First-principles data

Crystal  Space group  System  Functional  Result
Ba2 O6 Sc1 Ta1  Amm2  P_{O} (next to 2 Ta), doped with 8.33% phosphorus  RPBE  net spin moment of the cell 0.938 μB; largest spin moment on one atom 0.306 μB
Si(110) surface  Ia3̄  hydrogen-terminated film, 7.0 Å thick  r2SCAN meta-GGA  surface energy relative to the bulk and H2 molecules 0.035 J/m²
Zn2SSe  R3m  (11-20) surface, 5.9 Å film  rev-vdW-DF2  ionization potential 6.03 eV
Pt2Mo-type VNi₂(110) surface  -  slab thickness = 6.1 Å  DFT (PBEsol)  work function 4.95 eV
ordered AlP₀.₇₅As₀.₂₅  P4̄m2  neutral P_{Al} (next to 4 P), (001)-oriented, in-plane biaxial strain of +1.5%, supercell size 32 atoms  HSE03  calculated gap between filled and empty levels 0.000 eV; largest spin moment on one atom 0.000 μB
In3GaSe3S  Pm  sheet, 1 layer  PBE+D3(BJ)  mean distance to the nearest neighbour 2.543 Å; height between the outermost atoms 5.417 Å; lattice constant a 3.919 Å; lattice constant b 6.796 Å
I1 In1  -  (010) thin film, ≈12 Å thick, In → Tl substitution at the outermost In sites  DFT (PBEsol)  mean distance to the nearest neighbour 3.233 Å; height between the outermost atoms 9.987 Å; distance from a replaced site to the nearest atom of the rest of the film 3.227 Å
As1 Ge5 P5 Si1  -  2D slab  DFT (PBE)  lattice constant a 3.658 Å; lattice constant b 21.46 Å; height between the outermost atoms 5.008 Å
Fe1 Pd1(101̄0) surface  R3̄m  slab thickness = 5.5 Å  DFT (PBE)  surface energy 1.63 J/m²
ordered Hf₀.₅Ti₀.₅O₂(100) surface  Pmn2₁  slab thickness = 3.9 Å  TPSS  ionization potential 7.61 eV
Mo2 Nb1 S8 W1  P3m1  -  PBE+D3(BJ)  lattice constant a 3.186 Å; lattice constant c 24.00 Å
Mg1 S1  -  (001) thin film, ≈10 Å thick, Mg → Zn substitution at the outermost Mg sites  r2SCAN meta-GGA  electron affinity 5.15 eV